First-principles data

Formula	Space group	Case	Method	Remark	Result
PdNi3Si4	Amm2	+1% biaxial strain in the (100) plane	GGA-PBEsol	-	density of states within about 0.2 eV of the Fermi level 0.281 states/eV per atom; energy relative to the unstrained cell 1.530 meV/atom; mean in-plane stress, positive in tension 1.852 GPa
NbPt3	No. 221	biaxial ε_∥ = +1%, (001) plane	r2SCAN+SOC	-	density of states within about 0.2 eV of the Fermi level 1.297 states/eV per atom; mean Fermi velocity 2.267 10⁵ m/s; energy relative to the unstrained cell 2.843 meV/atom; mean in-plane stress, positive in tension 2.856 GPa
MgNbGa2	No. 123	in the MgZrGa2 lattice	GGA-PBEsol	-	density of states within about 0.2 eV of the Fermi level 0.585 states/eV per atom; mean Fermi velocity 5.090 10⁵ m/s
RuIr2	No. 164	-	PBEsol+SOC	-	density of states within about 0.2 eV of the Fermi level 0.926 states/eV per atom
Zr5Si	R32	-	vdW-DF2	-	density of states within about 0.2 eV of the Fermi level 1.023 states/eV per atom
CaCuPN	P4/nmm	-	GGA-PBEsol	-	density of states within about 0.2 eV of the Fermi level 0.184 states/eV per atom; shear modulus (Hill average) 62.94 GPa; Young's modulus (Hill average) 158.7 GPa; elastic constant C11 181.0 GPa; elastic constant C12 60.73 GPa; elastic constant C13 67.11 GPa
AgSnF6	No. 2	biaxial ε_∥ = +1.5%, (001) plane	OFR2	-	density of states within about 0.2 eV of the Fermi level 0.619 states/eV per atom
Zr4PdAu	No. 65	-	optPBE-vdW	-	density of states within about 0.2 eV of the Fermi level 0.618 states/eV per atom
ZrSn2Se6	No. 12	-	optB88-vdW	-	density of states within about 0.2 eV of the Fermi level 0.193 states/eV per atom
In	I4/mmm	-	AM05	doubtful: the k-mesh, or the interpolation on it, may be too coarse	density of states within about 0.2 eV of the Fermi level 0.434 states/eV per atom
NbCo2Sn	Fm-3m	-	GGA-PBEsol	-	density of states within about 0.2 eV of the Fermi level 1.242 states/eV per atom; mean Fermi velocity 1.616 10⁵ m/s; spin polarisation near the Fermi level -61.63 %; largest spin moment on one atom 0.803 μB
Mg4AlSn	No. 123	-	rMS-RPBEl	-	density of states within about 0.2 eV of the Fermi level 0.348 states/eV per atom